DFT results

When monoclinic Ni4Hg3Sn3 [P2/m] (biaxial ε∥ = -1.5%, (001) plane) is calculated with DFT-PBE, the a-axis length is 5.297 Å, the unit cell dimension b is 4.383 Å, the unit-cell edge length c is 7.873 Å, the mass density is 10.84 g/cm^3, the average distance from each atom to its closest neighbor is 2.631 Å and the shortest Ni nearest-neighbour distance is 2.620 Å.

When a nanosheet of indium(II) sulfide is calculated with DFT-PBEsol, the a-axis length is 3.845 Å, the average distance from each atom to its closest neighbor is 2.518 Å, the height difference Δz between the highest and lowest atoms is 5.157 Å, the shortest S nearest-neighbour distance is 2.518 Å and the maximum distance from S to its first-shell neighbors is 2.518 Å.